| Formula | Space group | Case | Method | Average DOS within approximately ±0.4 eV of the Fermi level [states/eV per atom] |
|---|---|---|---|---|
| MoSi$_{2}$Zr$_{2}$ | P4/mbm | C incorporated on the Si sublattice, 1 in every 12 substituted | DFT-r2SCAN | 0.360 |